Calculated properties

## orthorhombic Al₂InPAs₂ in Imm2
DFT (PBE) results
frequency of the lowest Γ-point optical mode (negative values denote imaginary frequencies): 75.85 1/cm

## rhombohedral Cd₂PI in R3m, -1.5% biaxial strain in the (0001) plane, other dimensions held
PBE+D3(BJ) results
frequency of the lowest Γ-point optical mode (negative values denote imaginary frequencies): 31.63 1/cm

## Zr3CN2 in P-3m1
MACE-MPA-0 (machine-learned potential) results
frequency of the lowest Γ-point optical mode (negative values denote imaginary frequencies): 89.15 1/cm

## B2 AlRu in Pm-3m, -2% uniaxial strain along [111]
SevenNet-l3i5 (machine-learned potential) results
frequency of the lowest Γ-point optical mode (negative values denote imaginary frequencies): 223.8 1/cm

## orthorhombic MoTi in Cmmm
r2SCAN meta-GGA results
frequency of the lowest Γ-point optical mode (negative values denote imaginary frequencies): 167.3 1/cm

## orthorhombic TiSi in Cmmm, +1.5% biaxial strain in the (001) plane
DFT (PBE) results
frequency of the lowest Γ-point optical mode (negative values denote imaginary frequencies): 123.8 1/cm

## cubic SnZrCa₂O₆ in Fm3̄m
DFT (PBEsol) results
frequency of the lowest Γ-point optical mode (negative values denote imaginary frequencies): -230.4 1/cm

## monoclinic HgPb₃S₂Se₂ in Cm
PET-OMat-S (machine-learned potential) results
frequency of the lowest Γ-point optical mode (negative values denote imaginary frequencies): 17.13 1/cm

## tetragonal Pd₂Co₃Fe₅ in P4/mmm
PET-OMat-S (machine-learned potential) results
frequency of the lowest Γ-point optical mode (negative values denote imaginary frequencies): 62.09 1/cm

## NbWCSi in P4/mmm
MACE-MPA-0 (machine-learned potential) results
frequency of the lowest Γ-point optical mode (negative values denote imaginary frequencies): -249.6 1/cm

## monoclinic Ni₅Co₃Si₈ in Pm
SevenNet-l3i5 (machine-learned potential) results
frequency of the lowest Γ-point optical mode (negative values denote imaginary frequencies): 95.77 1/cm

## stishovite (SiO2) in P42/mnm, +2.4% shear strain between [100] and [001]
DFT-LDA results
frequency of the lowest Γ-point optical mode (negative values denote imaginary frequencies): 215.9 1/cm
mean clamped-ion dielectric constant: 3.422
observed: unstrained SiO2 (phase not stated): electronic permittivity 2.3 (square of refractive index)

## trigonal ordered Cd₀.₅Zn₀.₅Te in P3m1
DFT (PBE) results
frequency of the lowest Γ-point optical mode (negative values denote imaginary frequencies): 31.34 1/cm

## cubic inverse perovskite Ca₃SiO
DFT (PBEsol) results
frequency of the lowest Γ-point optical mode (negative values denote imaginary frequencies): 133.3 1/cm

## trigonal PbC₂SiO₈ in P3m1
SevenNet-0 (machine-learned potential) results
frequency of the lowest Γ-point optical mode (negative values denote imaginary frequencies): -752.4 1/cm

## hexagonal ordered AlSe₀.₅S₀.₅ in P6̄m2, +2.25% biaxial strain in the (0001) plane
PBE+D3(BJ) results
frequency of the lowest Γ-point optical mode (negative values denote imaginary frequencies): 27.61 1/cm
mean clamped-ion dielectric constant: 6.290

## hexagonal CdS in P6₃mc, at 1.5 GPa
DFT (PBE) results
frequency of the lowest Γ-point optical mode (negative values denote imaginary frequencies): 32.94 1/cm

## In2SeS in R3m, +3.38% shear strain between [1-100] and [0001]
SevenNet-l3i5+D3(BJ) (machine-learned potential) results
frequency of the lowest Γ-point optical mode (negative values denote imaginary frequencies): 33.39 1/cm

## rhombohedral Ti₆HfC₂N₅ in R3m
MACE-MPA-0 (machine-learned potential) results
frequency of the lowest Γ-point optical mode (negative values denote imaginary frequencies): 82.19 1/cm

## Ru5Ni3 in Pmm2
PET-OMat-S (machine-learned potential) results
frequency of the lowest Γ-point optical mode (negative values denote imaginary frequencies): 95.53 1/cm

## monoclinic GeSi₂N₄ in Pm, at 5 GPa
DFT (PBE) results
frequency of the lowest Γ-point optical mode (negative values denote imaginary frequencies): 128.3 1/cm
mean clamped-ion dielectric constant: 4.502

## Ba2YTaO6 in Fm-3m
DFT (PBE) results
remark: doubtful
frequency of the lowest Γ-point optical mode (negative values denote imaginary frequencies): -86.23 1/cm

## trigonal ordered In₀.₅Ga₀.₅Sb in P3m1
DFT (PBEsol) results
frequency of the lowest Γ-point optical mode (negative values denote imaginary frequencies): 30.94 1/cm

## hexagonal ordered Sn₀.₅Si₀.₅C in P6₃mc, -1.6% biaxial strain in the (0001) plane
PET-OMAD-S+D3(BJ) (machine-learned potential) results
frequency of the lowest Γ-point optical mode (negative values denote imaginary frequencies): 78.60 1/cm

## Ga2AsBr in R3m, +0.5% biaxial strain in the (0001) plane
DFT-LDA results
frequency of the lowest Γ-point optical mode (negative values denote imaginary frequencies): 36.23 1/cm

## trigonal ordered CdS₀.₇₅Te₀.₂₅ in P3m1
Stillinger-Weber (force field) results
frequency of the lowest Γ-point optical mode (negative values denote imaginary frequencies): 49.63 1/cm

## Ge9Si in I-4m2
DFT-LDA results
frequency of the lowest Γ-point optical mode (negative values denote imaginary frequencies): 58.90 1/cm

## Be4SeS3 in P-43m
r2SCAN meta-GGA results
frequency of the lowest Γ-point optical mode (negative values denote imaginary frequencies): 188.9 1/cm
mean clamped-ion dielectric constant: 5.107
static refractive index n(0) averaged over directions: 2.260
birefringence n∥ − n⊥ relative to the optic axis: 0.000

## Ga2AlPAs2 in Imm2
DFT (PBE) results
frequency of the lowest Γ-point optical mode (negative values denote imaginary frequencies): 77.40 1/cm

## delta1-MoN, -1% uniaxial strain along [1-100]
DFT (PBEsol) results
frequency of the lowest Γ-point optical mode (negative values denote imaginary frequencies): 502.5 1/cm

## tetragonal InAgSr₂O₄ in P4/mmm
DFT (PBE) results
frequency of the lowest Γ-point optical mode (negative values denote imaginary frequencies): -85.66 1/cm
mean clamped-ion dielectric constant: 4.505
static refractive index n(0) averaged over directions: 2.122

## γ-AlLiO₂, +0.8% biaxial strain in the (001) plane
DFT (PBEsol) results
frequency of the lowest Γ-point optical mode (negative values denote imaginary frequencies): 122.6 1/cm
mean clamped-ion dielectric constant: 2.775
static refractive index n(0) averaged over directions: 1.666
birefringence n∥ − n⊥ relative to the optic axis: -0.022
observed: unstrained AlLiO2 (γ, P41212): refractive index 1.6197 (single crystal, at 633 nm, in the basal plane)